First-principles data

At the PBEsol level, P_Si (site 1 of 3) in SnGe₆Si₃ (Cm, #8) (on 1 of 9 sublattice sites) shows a unit-cell edge length a of 13.27 angstrom, a length of lattice vector b of 4.049 angstrom, a lattice constant c of 9.828 angstrom, a ⟨d⟩ from the doped site to its 4 NNs of 2.387 angstrom and a relative change in volume per atom of 0.090 %.